{"compound": "reaction Ta((CH3)3CN)(N(CH3)2)3* → Ta((CH3)3CN)(N(CH3)2)2* + N(CH3)2* on Al-terminated Al3Ta(110)", "method": "RPBE//rev-vdW-DF2", "remark": "this method puts whole depositions too far uphill", "ΔE of reaction with adsorbates at infinite separation [eV]": -1.12}
{"compound": "gas-phase ion-pair dissociation e⁻ + HfF3Cl → HfF2Cl⁺ + F⁻ + e⁻", "method": "ωB97M-V//ωB97X-D3(BJ)", "remark": "not checked against measurements", "0 K thermochemical limit for the reaction [eV]": 11.51}
{"compound": "bare Cu(111) with adsorbed Cr(acac)3", "system": "coverage 0.67 per nm², intact", "method": "r²SCAN+rVV10", "remark": "partly dissociated, with a bond stretched by over 18%", "net charge of the adsorbed species by Bader partitioning [e]": -0.42, "change in work function on adsorption (ΔΦ) [eV]": -1.72, "size of the Hirshfeld-partitioned spin moment on the adsorbed species [μ_B]": 3.13}
{"compound": "amorphous ternary oxide containing indium and zinc in a mole ratio of 1 to 1", "system": "O atom (bonded to 4 Zn; 3.16 Å from the defect) at interstitial H (charge -1; as H on metal; nearest metals In at 1.8 Å, Zn at 2.3 Å, Zn at 2.7 Å, Zn at 2.9 Å and Zn at 3.0 Å)", "method": "r²SCAN", "remark": "not checked against measurements; a learned potential made the glass; usually not the lowest form at this charge; includes a lasting rearrangement of the glass; without the cell's charged background, about 0.2 eV higher per unit of positive charge; with the core hole its sign may differ", "O 1s binding energy shift in the initial-state approximation, relative to the O mean in the pristine film [eV]": 0.30, "defect-induced initial-state shift in the O 1s binding energy of the same atom [eV]": 0.07}
{"compound": "3C-SiC", "space_group": "F-43m", "system": "Cd on C's site, charge +1, 3 unpaired electrons, no free-carrier scattering, 1e20 defects/cm³", "method": "r²SCAN + T-matrix and Boltzmann transport", "remark": "this method missed its lab check on dopants that give free carriers; leaves out scattering by the defect's spin or reorientation", "⟨τph-def⁻¹⟩ at 2 THz (mass difference only) [ns⁻¹]": 1.1, "⟨τph-def⁻¹⟩ at 3 THz (mass difference only) [ns⁻¹]": 8.6, "⟨τph-def⁻¹⟩ at 4 THz (mass difference only) [ns⁻¹]": 62, "⟨τph-def⁻¹⟩ at 6 THz (mass difference only) [ns⁻¹]": 330, "⟨τph-def⁻¹⟩ at 8 THz (mass difference only) [ns⁻¹]": 86, "⟨τph-def⁻¹⟩ at 12 THz (mass difference only) [ns⁻¹]": 72}
{"compound": "elementary step CH2NH* + * → CH2N* + H* on Ir(111)", "method": "optB88-vdW//rev-vdW-DF2", "remark": "the same calculation in rev-vdW-DF2 missed its lab check", "activation energy (Ea) relative to the adsorbed reactant state [eV]": 1.32, "apparent activation energy relative to the gas-phase reactant [eV]": -0.49}
{"compound": "gas-phase reaction AlH2(iPr) → AlH2 + iPr", "method": "ωB97M-V//PBE0-D3(BJ) in PySCF", "remark": "not checked against measurements", "enthalpy of bond dissociation at 298 K [kJ/mol]": 305.2}
{"compound": "gas-phase reaction ZnMe → Zn + Me", "method": "r²SCAN-D4//PBE0-D3(BJ)", "enthalpy of bond dissociation at 298 K [kJ/mol]": 74.1}
{"compound": "OH adsorbed on bare Ti(0001)", "system": "coverage 0.84 per nm², intact", "method": "RPBE", "remark": "the slab's magnetism is unchecked; at best metastable, as a reacted form is lower in r2SCAN+rVV10", "min. d(O–Ti), adsorbate O to surface Ti [Å]": 2.13}
{"compound": "NH2/NH-terminated a-Si3N4 (4.3 and 4.3 nm⁻², respectively) versus OH-terminated a-SiO2 (4.1 nm⁻²)", "system": "initial uptake of methoxo(methyl)bis(methylcyclopentadienyl)hafnium with no inhibitor, precursor at 10 Pa", "method": "transition-state theory on HSE06-D3(BJ)//r²SCAN+rVV10 (no better than guessing on published processes)", "remark": "r2SCAN+rVV10 missed its lab check on sticking probabilities; first steps on ideal surfaces, not a film's selectivity; one patch of a glass that a learned potential made; the reference surface relaxed to a lower form; the slab has a lower form; this approach missed its lab check on selectivity", "log10(R_Si3N4/R_SiO2) for uptake at 150 °C": -6.5, "log10(R_Si3N4/R_SiO2) for uptake at 250 °C": -6.6, "log10(R_Si3N4/R_SiO2) for uptake at 350 °C": -6.0}
{"compound": "a-InGaZnO4 at a low density of 5.53 g/cm³", "system": "Ga atom (bonded to 4 O at 1.85 to 1.87 Å), defect-free, quenched sample 4", "method": "r²SCAN", "remark": "such values missed their lab check; a learned potential made the glass; the sign means little, as η is near 1", "C_Q(⁷¹Ga) [MHz]": 7.4, "quadrupole asymmetry parameter η": 0.90}
{"compound": "B2 AgSc", "space_group": "Pm-3m", "method": "RPBE + Boltzmann transport", "remark": "the same calculation in r2SCAN missed its lab check", "ρph(295 K) [μΩ cm]": 18.4, "ρph(373 K) [μΩ cm]": 23.4, "ρph(673 K) [μΩ cm]": 42.2}
{"compound": "Co(Me-amd)2 adsorbed on Si-terminated CoSi2(111)", "system": "Me-amd: N,N'-dimethylacetamidinate", "method": "rev-vdW-DF2", "remark": "this method missed its lab check on binding energies", "harmonic free energy of adsorption at 10 Pa and 200 °C [eV]": -2.14, "harmonic free energy of adsorption at 10 Pa and 300 °C [eV]": -1.75, "harmonic free energy of adsorption at 10 Pa and 400 °C [eV]": -1.37}
{"compound": "adsorbed tungsten cluster of 6 atoms on clean TiN(100)", "system": "lowest form found, unreacted with the surface", "method": "r²SCAN+rVV10", "remark": "this method missed its lab check; a larger cell may hold a lower, longer shape", "per-atom dissociation energy of the supported cluster into isolated adatoms [eV]": 2.63, "excess energy per atom relative to the bulk metal [eV]": 2.46, "mean adsorption energy per atom relative to free atoms (positive = exothermic) [eV]": 5.90, "energy required to break up into separate 4- and 2-atom clusters on the surface [eV]": 3.34, "energy required to break up into separate 3- and 3-atom clusters on the surface [eV]": 5.03}
{"compound": "gaseous Al(vinyl)3", "system": "name: trivinylaluminium", "method": "binary-encounter-Bethe (BEB) theory on Hartree-Fock orbitals with an ωB97M-V threshold", "remark": "not checked against measurements", "total electron ionization cross section at 10 eV [Å²]": 0.0366, "total electron ionization cross section at 12 eV [Å²]": 1.08, "total electron ionization cross section at 15 eV [Å²]": 3.17, "total electron ionization cross section at 20 eV [Å²]": 6.98, "total electron ionization cross section at 30 eV [Å²]": 12.5, "total electron ionization cross section at 50 eV [Å²]": 16.8}
{"compound": "the gas-phase dissociation GeF2Cl → GeF2 + Cl", "method": "PBE0-D3(BJ)//ωB97X-D3(BJ)", "remark": "not checked against measurements", "D_0 [eV]": 1.74}